{"compound": "Ca2SbF", "space_group": "Cmce", "system": "(1 1 0) facet, Sb termination above Ca", "method": "r2SCAN+rVV10", "surface energy [J/m²]": 0.83}
{"compound": "YH3", "space_group": "P63cm", "system": "(11-20) facet, a half layer of H termination above 3 H", "method": "r2SCAN", "surface energy [J/m²]": 0.81}
{"compound": "Ca5MnO6", "space_group": "C2/m", "system": "(51-1) surface, ending in Ca5MnO6 over Ca5MnO6", "method": "r2SCAN+U", "surface energy [J/m²]": 0.76}
{"compound": "AuPO4", "space_group": "C2/c", "system": "(1 1 -1) facet, O (out of PO2) termination above PO (out of PO2) and O", "method": "r2SCAN", "surface energy [J/m²]": 0.67}
{"compound": "TaNiGa", "space_group": "F-43m", "system": "(1 1 0) facet, a half layer of TaNiGa termination above TaNiGa", "method": "r2SCAN", "surface energy [J/m²]": 2.83}
{"compound": "CaFeGe2O6", "space_group": "C2/c", "system": "(0 1 0) facet, 2 O termination above Ca", "method": "r2SCAN+U", "surface energy [J/m²]": 0.85}
{"compound": "Ba3NF3", "space_group": "P21/m", "system": "(1 0 -1) facet, F termination above F and Ba", "method": "r2SCAN", "surface energy [J/m²]": 0.26}
{"compound": "Ag2GeO3", "space_group": "Cmc21", "system": "(100) surface, ending in AgO over GeO", "method": "r2SCAN", "surface energy [J/m²]": 0.35}